1. BeMgCdSSe2 (Pmm2), 1 + 1 superlattice: optPBE-vdW electron effective mass 0.20 m_e
2. GeO4Ti (P21), m/n superlattice, m = 4, n = 4: DFT-r2SCAN electron effective mass 3.52 m_e
3. Al2Te3 (I41md): DFT-r2SCAN electron effective mass 0.40 m_e
4. KNaSe4Yb2 (P-3m1), m/n superlattice, m = 2, n = 2: revTPSS electron effective mass 0.51 m_e